Simulation summary

Ge dangling bond (backed by two Ge and one Si) with added SH near the interface of SiO2 on relaxed Si0.25Ge0.75(001), Si0.25Ge0.75 side of interface 2, d = 0.5 Å by HSE (remark: one site in one model; the site was built around H, so may be tight; a lower structure may be missing; its depth differs with its charge; not checked against measurements) -> passivation reaction energy (negative if exothermic) exchanging atoms with orthorhombic S8 and H2 molecules (Fermi level at mid-gap of Si0.25Ge0.75) -0.61 eV, passivation reaction energy (negative if exothermic) from H2S, releasing 1/2 H2 (Fermi level at mid-gap of Si0.25Ge0.75) -0.18 eV